La4BiO4I (space group C2/m) / r2SCAN+rVV10 / volume per atom 22.8 Å³ per atom
Sr4MnO5 (space group R-3m) / DFT-r2SCAN / total magnetic moment per atom 0.00 Bohr magnetons per atom
BiRhS (space group P213) / r2SCAN+rVV10 / bulk modulus 125 GPa
VCrNiAl7 (space group I4/mmm) / DFT-r2SCAN / maximum on-site magnetic moment 2.70 Bohr magnetons / μ_0M 0.00 T / magnitude of the spin polarization at the Fermi level 0.0 % / FM stabilisation energy against the most favourable competing order -4 meV per magnetic atom